formula	space group	case	method	remark	result
neutral Ru atom interacting with a neutral Os atom in vacuum	-	lowest state found, referenced to the free atoms	scalar-relativistic Hartree-Fock	not checked against measurements	E_int at R = 0.4 Å 7591.7 eV; E_int at R = 0.45 Å 5266.7 eV; E_int at R = 0.5 Å 3721.8 eV; E_int at R = 0.6 Å 2005.2 eV; E_int at R = 0.7 Å 1150.6 eV; E_int at R = 0.8 Å 671.5 eV
diamond-cubic Ge	Fd-3m	Y on Ge's site, in its lowest form at each charge	HSE06	-	hydrostatic strain-induced shift in formation energy for charge state q = +1 at ΔV/V = -1.5%, with EF at the valence band maximum 90 meV; hydrostatic strain-induced shift in formation energy for charge state q = +1 at ΔV/V = +1.5%, with EF at the valence band maximum -99 meV; strain-induced shift in formation energy for the lowest-energy defect orientation, uniaxial stress along [110], -1% strain, q = +1, EF = E_VBM 30 meV; strain-induced shift in formation energy for the lowest-energy defect orientation, uniaxial stress along [110], +1% strain, q = +1, EF = E_VBM -62 meV
a-Ga2O3	-	Ga atom (bonded to 5 O; to 4 O without the defect; 3.47 Å from the defect) at an O vacancy (charge +2; the missing O was bonded to 3 Ga; nearest metals Ga at 2.4 Å, Ga at 2.5 Å, Ga at 2.6 Å, Ga at 3.5 Å and Ga at 3.5 Å)	r²SCAN	not checked against measurements; a learned potential made the glass; includes a lasting rearrangement of the glass; without the cell's charged background, about 0.2 eV higher per unit of positive charge; with the core hole its sign may differ	initial-state chemical shift of the Ga 1s binding energy from its mean in the defect-free film 0.12 eV; initial-state contribution to the Ga 1s binding energy shift, referenced to the same atom with no defect present 0.21 eV
amorphous InGaZnO4 of low density (4.75 g/cm³)	-	O atom (bonded to 2 In and 1 Ga; 3.14 Å from the defect) at interstitial H (charge -1; as a hydroxyl; nearest metals Ga at 2.6 Å, In at 2.9 Å, In at 3.0 Å, Ga at 3.8 Å and Zn at 3.8 Å)	r²SCAN	such values missed their lab check; a learned potential made the glass; metals trap two of the electrons, and in HSE06 such forms are almost never as stable as charge +1	C_Q (e²qQ/h) of ¹⁷O 5.73 MHz; asymmetry parameter η of the electric field gradient tensor 0.30
α-BeO	-	substitutional copper impurity at the beryllium site	r2SCAN with HSE06 band edges	a charge may not be stable; this method missed its lab check	lowest stable charge state q -3 e
the reaction TiI4(g) + 3/2 [AlI3]2(g) + 13/2 H2(g) → Al3Ti(s) + 13 HI(g)	-	-	ωB97M-V with measured sublimation enthalpies and rev-vdW-DF2's formation energy of the solid	this method missed its lab check	reaction enthalpy at 298 K 11.46 eV
thermal ALD of TaSi2 on Si-terminated TaSi2(10-12) from Ta((CH3)3CN)(N(CH3)2)3, then SiHCl3, then H2	-	doses: 10 Pa for 2 s then 100 Pa for 10 s then 100 Pa for 10 s, with 5 s purges	a mean-field microkinetic model on RPBE//rev-vdW-DF2 (worse than guessing on published processes)	this model missed its lab check; growth from the precursor alone may be false; the model has no sink for the precursor's carbon, so any that stays limits growth; saturation is unsure, as dense layers rebuild the surface; no growth of TaSi2; that may be false, as this functional puts deposition too far uphill	net per-cycle Si growth at 100 °C 0.00 atoms/nm²; net per-cycle Ta growth at 100 °C 0.00 atoms/nm²; net per-cycle Si growth at 200 °C 0.00 atoms/nm²; net per-cycle Ta growth at 200 °C 0.00 atoms/nm²; net per-cycle Si growth at 300 °C 0.00 atoms/nm²; net per-cycle Ta growth at 300 °C 0.00 atoms/nm²
otherwise H-covered Si(110)	-	band of the symmetric Ge-H stretch of GeH3 bonded to Ge (one mode per cell) at the reacting site before the step GeH3* → GeH* + H2(g) (at two bonded surface atoms (Ge-GeH3 and Ge-H)), 1.3 nm² cell	rev-vdW-DF2	-	vibrational frequency in the harmonic approximation 2031 1/cm